DFT results

compound	symmetry	system	functional	remark	minimum Si–Se interatomic distance in charge state +4 [Å]
tetragonal MgSe₂Zn	P-4m2	interstitial Si, ordered alloy	r²SCAN+rVV10	the guest may have taken a host atom's site	2.29